Simulation summary

With r2SCAN+rVV10, we obtain for amorphous Ta91Ti9 oxide (remark: a learned potential made the glass; this method failed its lab check; its conductivities tend to be low) a Allen-Feldman thermal conductivity (600 K) of 0.813 W/(m K). Calculations on Si0.28Sr0.26Al0.23Zr0.23OxNy glass (N/(N+O) = 0.44) with r2SCAN+rVV10 (remark: a learned potential made the glass; this method failed its lab check; its conductivities tend to be low) yield a Allen-Feldman thermal conductivity (600 K) of 0.863 W/(m K). Calculations on amorphous Ta56Sc44 oxide with r2SCAN+rVV10 (remark: a learned potential made the glass; this method failed its lab check; its conductivities tend to be low) yield a Allen-Feldman thermal conductivity (600 K) of 0.994 W/(m K). Calculations on Hf0.75Sr0.19Al0.06OxNy glass (N/(N+O) = 0.28) with r2SCAN+rVV10 (remark: a learned potential made the glass; this method failed its lab check; its conductivities tend to be low) yield a Allen-Feldman thermal conductivity (100 K) of 0.373 W/(m K), a Allen-Feldman thermal conductivity (150 K) of 0.494 W/(m K), a Allen-Feldman thermal conductivity (200 K) of 0.586 W/(m K), a Allen-Feldman thermal conductivity (250 K) of 0.653 W/(m K), a Allen-Feldman thermal conductivity (400 K) of 0.763 W/(m K) and a Allen-Feldman thermal conductivity (500 K) of 0.797 W/(m K). With r2SCAN+rVV10, we obtain for B–C–H glass (28 at.% B, 65 at.% C and 7 at.% H, mass density 3.063 g cm⁻³) (remark: a learned potential made the glass; the glass is under strong stress; this method failed its lab check; its conductivities tend to be low) a Allen-Feldman thermal conductivity (600 K) of 3.16 W/(m K). With r2SCAN+rVV10, we obtain for Si0.88Ca0.12OxNy glass (N/(N+O) = 0.51) (remark: a learned potential made the glass; this method failed its lab check; its conductivities tend to be low) a Allen-Feldman thermal conductivity (100 K) of 0.438 W/(m K), a Allen-Feldman thermal conductivity (150 K) of 0.659 W/(m K), a Allen-Feldman thermal conductivity (200 K) of 0.823 W/(m K), a Allen-Feldman thermal conductivity (250 K) of 0.944 W/(m K), a Allen-Feldman thermal conductivity (400 K) of 1.16 W/(m K) and a Allen-Feldman thermal conductivity (500 K) of 1.24 W/(m K). With r2SCAN+rVV10, we obtain for Si–C–H glass (11 at.% Si, 76 at.% C and 13 at.% H, mass density 2.675 g cm⁻³) (remark: a learned potential made the glass; this method failed its lab check; its conductivities tend to be low) a Allen-Feldman thermal conductivity (100 K) of 0.419 W/(m K), a Allen-Feldman thermal conductivity (150 K) of 0.726 W/(m K), a Allen-Feldman thermal conductivity (200 K) of 1.00 W/(m K), a Allen-Feldman thermal conductivity (250 K) of 1.24 W/(m K), a Allen-Feldman thermal conductivity (400 K) of 1.71 W/(m K) and a Allen-Feldman thermal conductivity (500 K) of 1.89 W/(m K). With r2SCAN+rVV10, we obtain for Ta0.72Si0.28O2.36 glass (remark: a learned potential made the glass; this method failed its lab check; its conductivities tend to be low) a Allen-Feldman thermal conductivity (600 K) of 0.726 W/(m K). Calculations on Ti0.67W0.24Si0.09O2.24 glass with r2SCAN+rVV10 (remark: a learned potential made the glass; this method failed its lab check; its conductivities tend to be low) yield a Allen-Feldman thermal conductivity (100 K) of 0.385 W/(m K), a Allen-Feldman thermal conductivity (150 K) of 0.538 W/(m K), a Allen-Feldman thermal conductivity (200 K) of 0.650 W/(m K), a Allen-Feldman thermal conductivity (250 K) of 0.733 W/(m K), a Allen-Feldman thermal conductivity (400 K) of 0.879 W/(m K) and a Allen-Feldman thermal conductivity (500 K) of 0.928 W/(m K). Calculations on Al0.51Hf0.49O1.745 glass with r2SCAN+rVV10 (remark: a learned potential made the glass; this method failed its lab check; its conductivities tend to be low) yield a Allen-Feldman thermal conductivity (100 K) of 0.371 W/(m K), a Allen-Feldman thermal conductivity (150 K) of 0.550 W/(m K), a Allen-Feldman thermal conductivity (200 K) of 0.695 W/(m K), a Allen-Feldman thermal conductivity (250 K) of 0.806 W/(m K), a Allen-Feldman thermal conductivity (400 K) of 0.996 W/(m K) and a Allen-Feldman thermal conductivity (500 K) of 1.06 W/(m K). With r2SCAN+rVV10, we obtain for Ge35Sb14Se51 glass (remark: a learned potential made the glass; this method failed its lab check; its conductivities tend to be low) a Allen-Feldman thermal conductivity (600 K) of 0.177 W/(m K). Calculations on amorphous Ti71Nb29 oxide with r2SCAN+rVV10 (remark: a learned potential made the glass; this method failed its lab check; its conductivities tend to be low) yield a Allen-Feldman thermal conductivity (100 K) of 0.485 W/(m K), a Allen-Feldman thermal conductivity (150 K) of 0.697 W/(m K), a Allen-Feldman thermal conductivity (200 K) of 0.851 W/(m K), a Allen-Feldman thermal conductivity (250 K) of 0.962 W/(m K), a Allen-Feldman thermal conductivity (400 K) of 1.15 W/(m K) and a Allen-Feldman thermal conductivity (500 K) of 1.21 W/(m K).